r2SCAN meta-GGA predicts that Sr2CaPdPt8 (space group R-3m) has an atomic volume of 19.0 Å3/atom.
r2SCAN meta-GGA gives Mg3Rh3In (space group R-3m) (remark: metallic, and in good metals electrons carry most of the heat) an electronic thermal conductivity κ_e at 300 K estimated using the Wiedemann-Franz law of 72 W/(m K), a B/G of 1.83, a longitudinal sound velocity of 5.35 km s⁻¹, a transverse acoustic velocity of 3.01 km s⁻¹, an average acoustic velocity of 3.35 km s⁻¹, a Debye temperature of 386 K and a minimum phonon thermal conductivity of 0.95 W/(m K).